Pa2SeCl8 in C2/m
functional: r2SCAN+rVV10
nearest neighbours (Pa–Cl): 2.48 Å
nearest neighbours (Pa–Se): 2.69 Å

CuScGeTe₃ in Cmcm, no. 63
functional: r2SCAN+rVV10
nearest neighbours (Cu–Te): 2.61 Å
nearest neighbours (Cu–Ge): 2.80 Å
nearest neighbours (Sc–Te): 2.92 Å